At the PBEsol level, TiTa [Cmmm] (-0.5% biaxial strain in the (010) plane) shows a DOS at the Fermi level of 1.790 states/eV per atom, a mean carrier speed at the Fermi energy of 3.552 10⁵ m/s, a strain energy E_s of 0.546 meV/atom and a ⟨σ_∥⟩ (tension positive) of -0.894 GPa.